Calculated properties

Q: What does DFT-r2SCAN give for interstitial O near the orthorhombic Hf₀.₅Zr₀.₅O₂(100)/amorphous SiO₂ interface (1.6 Å into the orthorhombic Hf0.5Zr0.5O2 from interface 2, bonded to 2 Hf + 1 O + 1 Zr at charge +2, bonded to 1 Hf + 2 Zr at charge -2) (remark: one site in one model; includes a wider rearrangement of the stack; the defect moves or rebonds away from this site; the same calculation in HSE06 missed its lab check)?
A: The trap level E_t(0/-2) referenced to E_V of orthorhombic Hf₀.₅Zr₀.₅O₂ is 1.33 eV.

Task: estimate the DFT-HSE06 result for a missing oxygen atom with 2 added fluorine atoms near the interface of o-Hf₀.₅Zr₀.₅O₂(100) on a-Al₂O₃ (at a depth of 0.0 Å in amorphous Al₂O₃ from interface 1) (remark: one site in one model; a metastable level; includes a wider rearrangement of the stack; involves a charge at which the stack's own anions bond to each other; this method missed its lab check).
Answer: trap level E_t(+2/+1) referenced to E_V of orthorhombic Hf₀.₅Zr₀.₅O₂ 1.73 eV